With r²SCAN, we obtain for NiRhAl2 in No. 51 a free-carrier plasma frequency of 4.90 eV, a Fermi velocity vF (rms) of 5.28 ×10⁵ m/s, a figure of merit ρ0λ of 12.0 ×10⁻¹⁶ Ω m², a minimum plasma energy ħω_p of 4.41 eV, a highest plasma frequency ωp in any direction of 5.33 eV and a ρλ along the most favorable axis of 9.95 ×10⁻¹⁶ Ω m². With r²SCAN+U, we obtain for CaCoTe2O8 in Cmmm a bulk modulus B0 of 135 GPa.